Computed values

Formula; Case; Method; Closest approach of the molecule's O to any surface Cu atom [Å]; Ru height of the precursor above the pristine layer's top heavy atom [Å]; Bader net charge of the adsorbate [e]
bare (111) face of copper; "RuO4 adsorbed on a full inhibitor layer of trichloro(propyl)silane (bound by Si(nPr)Cl3 → SiC3H7Cl2* + Cl*; 2.0 per nm²), less one molecule per cell,, surface cell area 1.48 nm²"; r2SCAN+rVV10; 1.93; -1.8; -1.98